Simulation summary

r2SCAN predicts that hexagonal VNi2Ge in P6_3/mmc, no. 194 has a formation enthalpy of -0.25 eV/atom.
r2SCAN predicts that rhombohedral AlPt3O2 in R-3m, no. 166 has a formation enthalpy of -1.40 eV/atom.
r2SCAN+rVV10 gives triclinic VMnSe3F in P1, no. 1 a formation enthalpy of -1.30 eV/atom.
r2SCAN+rVV10 gives monoclinic Ge2Bi5 in P2_1/m, no. 11 a formation enthalpy of 0.04 eV/atom.
r2SCAN predicts that tetragonal Zr2GeN4 in P4_2/nmc, no. 137 has a formation enthalpy of -1.21 eV/atom.
r2SCAN+U+rVV10 predicts that orthorhombic Co2Bi2O5 in Pccn, no. 56 has a formation enthalpy of -1.25 eV/atom.
r2SCAN+rVV10 gives Sb2SiSe7 in P21 a formation enthalpy of -0.27 eV/atom.
r2SCAN+U predicts that Ca3MnAsF5 in P63mc has a formation enthalpy of -3.31 eV/atom.
r2SCAN gives monoclinic FeHoC2 in Cc, no. 9 a formation enthalpy of -0.31 eV/atom.
r2SCAN gives cubic Ca4O3 in Pm-3m, no. 221 a formation enthalpy of -2.64 eV/atom.
PBEsol predicts that Heusler AlTiFe2 has a formation enthalpy of -0.47 eV/atom.
r2SCAN+rVV10 gives trigonal Bi2SnBe in P3m1, no. 156 a formation enthalpy of 0.06 eV/atom.
r2SCAN+rVV10 gives Pd2SeS in P42/m a formation enthalpy of -0.42 eV/atom.
PBEsol predicts that Ca6GaGeN2 in Fm-3m has a formation enthalpy of -0.73 eV/atom.
r2SCAN+rVV10 gives tetragonal SnPtO4 in I4_1md, no. 109 (no spin) a formation enthalpy of -1.29 eV/atom.
r2SCAN+rVV10 gives rhombohedral NiTe (nickel(II) telluride) in R3m, no. 160 a formation enthalpy of -0.21 eV/atom. Measurements on NiTe (P63/mmc) find a formation enthalpy of -38 kJ/mol (298 K).